DFT results

Hf3Ti3CoSeS in P-6 by r²SCAN+rVV10 -> theoretical bandgap 0.00 eV
NiCuSn$_8$ in C222 by PET-OMat-S (machine-learned potential) -> ΔE$_f$ -0.05 eV/atom